First-principles data

crystal  symmetry  case  theory  remark  result
cubic nickel  Fm-3m  densely packed, square-faceted A step on the (111) facet, no reconstruction, monolayer-high  PBEsol  not checked against measurements; fitted to a few narrow terraces  step-step repulsion coefficient A (in an energy per length of A/w² for terraces of width w) 100 meV Å
amorphous In-Ga-Zn oxide (In:Ga:Zn = 3:1:1)  -  H atom (of a hydroxyl; nearest O at 0.981 and 2.07 Å; its O has Zn at 2.10 Å (which has 3 O), In at 2.30 Å (6 O), In at 2.36 Å (6 O)) at interstitial H (charge -1; as a hydroxyl; nearest metals In at 2.6 Å, Zn at 2.8 Å, In at 2.8 Å, In at 2.9 Å and In at 3.0 Å)  r²SCAN  such values missed their lab check, which had only other elements; a learned potential made the glass; it may ionize in a larger cell; metals trap two of the electrons, and in HSE06 such forms are almost never as stable as charge +1; includes a lasting rearrangement of the glass  quadrupole coupling C_Q of ²H 0.252 MHz; field-gradient asymmetry η 0.02
α-cristobalite SiO2(101) with a single-silanol density of 4.9 nm⁻²  -  band of the Hf-O stretch of OH bonded to Hf (mixed with the bend of OH bonded to Hf; the lower in wavenumber of 2 such; one mode per cell) at the reacting site before the step Hf-O-H* + SiMe3(NMe2) → Hf-O-SiMe3* + HNMe2 (earlier: HfCl4 binds at O-H and loses Cl as HCl, then H2O replaces the grafted group's Cl with OH, releasing HCl (three times)), cell area 1.6 nm²  r2SCAN+rVV10  -  mean length of the stretching bonds 1.988 Å; Cartesian force constant between the bond's two atoms (along the bond) 17.1 eV/Å²
Y/Mo co-substituted Pca2₁ ZrO2 (Y on 6.25% of cation sites, Mo on 3.12% of cation sites)  -  stress-free, one Zr29Y2MoO64 SQS, monodomain, 1 = long axis, 3 = polarization direction with fluorite as the nonpolar reference  HSE06  not checked against measurements  piezoelectric constant d33 -1.9 pm/V; piezoelectric constant d31 -7.6 pm/V; piezoelectric constant d32 -3.1 pm/V; piezoelectric constant d15 -6.8 pm/V; piezoelectric constant d24 6.8 pm/V; piezoelectric constant d33,f of a clamped film (along c) -4.33 pm/V